{"formula": "Mg2P4SiSn", "sg": "I-4", "case": "at 600 kelvin", "xc": "DFT-r2SCAN", "Λ_median of heat-carrying phonons [nm]": 96, "median phonon group velocity (heat-carrying modes) [km s⁻¹]": 3.1, "median heat-carrier lifetime [ps]": 28}
{"formula": "Cr2O6Sr3", "sg": "I4/mmm", "case": "at 300 kelvin", "xc": "r²SCAN+U", "Λ_median of heat-carrying phonons [nm]": 19, "median phonon group velocity (heat-carrying modes) [km s⁻¹]": 3.2, "median heat-carrier lifetime [ps]": 5.9}
{"formula": "EuF6K2", "sg": "Immm", "case": "at 300 kelvin", "xc": "DFT-r2SCAN", "Λ_median of heat-carrying phonons [nm]": 14, "median phonon group velocity (heat-carrying modes) [km s⁻¹]": 2.2, "median heat-carrier lifetime [ps]": 5.4}
{"formula": "AlCuHg2Te4", "sg": "Pmn21", "case": "at 300 kelvin", "xc": "r²SCAN+rVV10", "Λ_median of heat-carrying phonons [nm]": 53, "median phonon group velocity (heat-carrying modes) [km s⁻¹]": 1.4, "median heat-carrier lifetime [ps]": 29}
{"formula": "Ca3GeN3", "sg": "R-3", "case": "at 300 kelvin", "xc": "DFT-r2SCAN", "Λ_median of heat-carrying phonons [nm]": 50, "median phonon group velocity (heat-carrying modes) [km s⁻¹]": 3.7, "median heat-carrier lifetime [ps]": 12}
{"formula": "AgBaScSe3", "sg": "P21/m", "case": "at 300 kelvin", "xc": "r²SCAN+rVV10", "Λ_median of heat-carrying phonons [nm]": 37, "median phonon group velocity (heat-carrying modes) [km s⁻¹]": 2.1, "median heat-carrier lifetime [ps]": 17}
{"formula": "CsLaTe3Zn", "sg": "Cmcm", "case": "at 300 kelvin", "xc": "r²SCAN+rVV10", "Λ_median of heat-carrying phonons [nm]": 12, "median phonon group velocity (heat-carrying modes) [km s⁻¹]": 1.3, "median heat-carrier lifetime [ps]": 9.4}
{"formula": "La2Se5Zr", "sg": "Pnma", "case": "at 600 kelvin", "xc": "r²SCAN+rVV10", "Λ_median of heat-carrying phonons [nm]": 7.6, "median phonon group velocity (heat-carrying modes) [km s⁻¹]": 2.1, "median heat-carrier lifetime [ps]": 3.3}
{"formula": "RbGdO2", "sg": "R-3m", "case": "at 600 K", "xc": "DFT-r2SCAN", "Λ_median of heat-carrying phonons [nm]": 7.4, "median phonon group velocity (heat-carrying modes) [km s⁻¹]": 2.5, "median heat-carrier lifetime [ps]": 3.3}
{"formula": "Na2CoCl4 (sodium tetrachlorocobaltate)", "sg": "Pnma", "case": "at 300 kelvin", "xc": "r²SCAN+U", "Λ_median of heat-carrying phonons [nm]": 14, "median phonon group velocity (heat-carrying modes) [km s⁻¹]": 1.7, "median heat-carrier lifetime [ps]": 6.4}
{"formula": "GeSeS", "sg": "Pmm2", "case": "at 300 K", "xc": "r²SCAN+rVV10", "Λ_median of heat-carrying phonons [nm]": 37, "median phonon group velocity (heat-carrying modes) [km s⁻¹]": 3.6, "median heat-carrier lifetime [ps]": 11}
{"formula": "AlCu2InS4", "sg": "I-42m", "case": "at 300 kelvin", "xc": "DFT-r2SCAN", "Λ_median of heat-carrying phonons [nm]": 210, "median phonon group velocity (heat-carrying modes) [km s⁻¹]": 2.7, "median heat-carrier lifetime [ps]": 50}